Crystal; Case; Functional; Remark; Result
clean RuAl(110); "surface Ru atom (bonded to 6 Al and 4 Ru, and to S of the adsorbate; 0.1 Å above the adsorbate-free surface's top heavy atom) beside reacted BuSH (split into C4H9S (on Ru) and H (on Ru)), θ = 1.00 nm⁻²"; r2SCAN on r2SCAN+rVV10 geometries; other products may be lower; "Bader charge of Ru (ground state) -1.50 e; Bader charge of Ru (with the core hole, counting its charge) -1.39 e"
adsorbate-free Ru(0001); "surface Ru atom (bonded to 9 Ru, and to O of the adsorbate; level with the adsorbate-free surface's top heavy atom; one of 2 alike) beside intact adsorbed benzaldehyde, θ = 0.99 nm⁻²"; r2SCAN on r2SCAN+rVV10 geometries; -; "Bader charge of Ru (ground state) 0.10 e; Bader charge of Ru (with the core hole, counting its charge) -0.18 e; range of the initial-state Ru 3d5/2 shifts over the like atoms (highest less lowest) 0.11 eV"